DFT results

Compound	Symmetry	System	Theory	Calculated band gap [eV]
Zn3CTe	Pmmm	under 4 GPa	DFT (LDA)	0.0